First-principles data

Formula & Space group & Functional & Formation energy [eV/atom] \\
\hline
ordered In0.6Al0.4As0.4Sb0.6 & R3m & r2SCAN & -0.27 \\